A B atom (bonded to 3 Cl, and to 3 Ru of the surface) of intact adsorbed BCl3 on Ru(0001) (clean surface) (coverage 0.99 per nm²) was studied in RPBE ΔSCF on r²SCAN+rVV10 geometries (remark: its lab check passed, but had no case like this; at best metastable, as a reacted form is lower), where its B 1s XPS peak position on a Fermi-referenced binding-energy scale calibrated with one measured line equals 192.00 eV.
Within r²SCAN on r²SCAN+rVV10 geometries, a Si atom (in C6H15O3Si; bonded to H and 3 O) of reacted Si(OEt)4 (split into C6H15O3Si (on Si) and C2H5O (on Si)) on bare Si(100), with buckled dimers (p(2×2)) (coverage 0.85 per nm²) (remark: other products may be lower) is found to have a Si Bader charge (ground state) of 3.04 e, a final-state Bader charge of Si, including the core-hole charge of 2.91 e and a Bader electrons gained by the adsorbate upon core-hole creation (overestimates the charge transfer) of 0.24.
Within PBEsol (partly with r²SCAN force constants) + T-matrix and Boltzmann transport, the In$_{C}$ defect in 3C-silicon carbide (charge +2, 3 unpaired electrons, no free-carrier scattering, 1e20 defects/cm³) (remark: the same calculation in r2SCAN missed its lab check on dopants that give free carriers; leaves out scattering by the defect's spin or reorientation; from a small supercell, whose images affect the defect strongly) is found to have an average defect scattering rate of 2 THz phonons from mass contrast alone of 1.4 ns⁻¹, an average defect scattering rate of 3 THz phonons from mass contrast alone of 12 ns⁻¹, an average defect scattering rate of 4 THz phonons from mass contrast alone of 99 ns⁻¹, an average defect scattering rate of 6 THz phonons from mass contrast alone of 230 ns⁻¹, an average defect scattering rate of 8 THz phonons from mass contrast alone of 76 ns⁻¹ and an average defect scattering rate of 12 THz phonons from mass contrast alone of 86 ns⁻¹.
the gas-phase reaction CoCl2(tmeda) + HF → CoFCl(tmeda) + HCl (tmeda: tetramethylethylenediamine) was studied in ωB97M(2)//PBE0-D3(BJ) (remark: not checked against measurements; the saddle lies below the separated products; the barrier from the reactants' complex may be much higher), where its enthalpy of activation at 298 K (one step, relative to separated reactants) equals 15.9 kJ/mol.
monoclinic HfO$_{2}$ with a ($\bar{2}$12) twin boundary was studied in HSE (remark: not checked against measurements; may depend on the cell's size), where its specific grain boundary energy equals 1.378 J/m2.
The reaction Hthd → thd* + H* (by O-H scission, opening one of the surface's Si-O bonds; Hthd = 2,2,6,6-tetramethyl-3,5-heptanedione (enol)) on methylated amorphous SiO$_{2}$ as a model for SiOCH, with 2.8 Si–CH$_{3}$ nm⁻² and 1.4 OH nm⁻² (1.45 nm² cell) was studied in optB88-vdW//r²SCAN+rVV10 (remark: r2SCAN+rVV10 missed its lab check on barriers; one patch of a glass that a learned potential made; the slab may have a lower form), where its transition-state energy relative to the adsorbed state equals 1.75 eV and its ΔE$_{TS}$ (vs. separated reactants) equals 0.39 eV.
w-AlN:La with La at 8.33% of cation sites, filling adjacent (0001) cation layers successively (stress-free, Al44La4N48 cell) was studied in r²SCAN+rVV10, where its Al effective coordination number equals 4.0, its d$_{mean}$(Al), bond length equals 1.905 angstrom, its La effective coordination number equals 3.9, its d$_{mean}$(La), bond length equals 2.265 angstrom, its N effective coordination number equals 3.7 and its d$_{mean}$(N), bond length equals 1.910 angstrom.
Within r²SCAN+rVV10, the reaction OH* + aniline → NHPh* + H2O on Si0.5Ge0.5(100), with OH on each dimer's Si and H on its Ge, on alternate sides of the row (1.22 nm² cell) (remark: this method missed its lab check on barriers; one random arrangement of the alloy) is found to have a transition-state energy relative to the adsorbed state of 1.53 eV and a ΔE$_{TS}$ (vs. separated reactants) of 0.77 eV.
Within r²SCAN on r²SCAN+rVV10 geometries, a C atom (bonded to H, 2 C and Zn; one of 2 alike) of gaseous diisopropylzinc (Zn(iPr)2) (isolated molecule) is found to have a C Bader charge (ground state) of -0.27 e and a final-state Bader charge of C, including the core-hole charge of -1.11 e.
H⁺ dissociation from aqueous [MoO$_{2}$(C$_{4}$H$_{4}$O$_{6}$)(OH)(H$_{2}$O)]⁻ to form [MoO$_{2}$(C$_{4}$H$_{3}$O$_{6}$)(OH)(H$_{2}$O)]²⁻ (ligand, in any protonation state: L-tartrate) was studied in r²SCAN-D4/SMD//B3LYP-D4 with no outer waters and a literature proton hydration energy (remark: the same calculation in ωB97M-V/SMD missed its lab check; the method's mean absolute error on like measurements is 4.0 log units), where its pKa value at 25 °C equals 2.9.
Within HSE, the Fe$_{Ga}$ defect in IGZO (InGaZnO$_{4}$) [P2/m, No. 10] (with its cations ordered, in its lowest form at each charge) (remark: not checked against measurements) is found to have a relaxation volume of the defect with charge 0 of 1.5 Å3.
Within ωB97M-V/C-PCM//B3LYP-D4, the solution-phase Si-Si bond oxidation of Si(SiH$_{3}$)F$_{2}$-SiH$_{3}$ (Si cluster model, oxidizer: H$_{2}$SO$_{5}$, solvent: water) (3 further explicit waters, etchant at 1 mol/L, its parts already together, an alternative to the lowest path found, one-step oxidation) (remark: this method missed its lab check; a structure keeps a stray imaginary mode) is found to have a Gibbs free energy of activation ΔG‡ at 25 °C for the greatest climb from the reactants or any previously reached minimum of 110.0 kJ/mol.